formula, system, functional, remark, result
2×1-reconstructed clean Ge(001), "reaction SiH4(g) → SiH3* + H* (dissociative adsorption; SiH3 goes to the Ge atom and H to the B atom) at the two atoms of one dimer (bare Ge and bare B), 2.56 nm² surface cell", r2SCAN+rVV10, this method missed its lab check on barriers; a higher saddle may lie on the way; the saddle covers only a later part of the step, Ea (relative to the path's starting point) 0.03 eV; ETS − E(separated reactants) -0.53 eV
the gas-phase ligand exchange TiF4 + GeH4 → TiHF3 + GeH3F, -, transition-state theory with Eckart tunneling on CCSD(T)//ωB97X-D3(BJ), "not checked against measurements; its basis overbinds saddles with such heavy atoms, so the barrier is probably too low", common logarithm of the high-pressure limiting rate coefficient in cm³ molecule⁻¹ s⁻¹ at 100 °C -32.0; common logarithm of the high-pressure limiting rate coefficient in cm³ molecule⁻¹ s⁻¹ at 200 °C -27.8; common logarithm of the high-pressure limiting rate coefficient in cm³ molecule⁻¹ s⁻¹ at 300 °C -25.0; common logarithm of the high-pressure limiting rate coefficient in cm³ molecule⁻¹ s⁻¹ at 400 °C -23.1